{"compound": "Sr2InReO6", "space_group": "P21/c", "method": "r2SCAN meta-GGA", "saturation magnetization [T]": 0.18}
{"compound": "CsYSnCl6", "space_group": "P312", "method": "r²SCAN+rVV10", "formation enthalpy [eV atom⁻¹]": -2.12}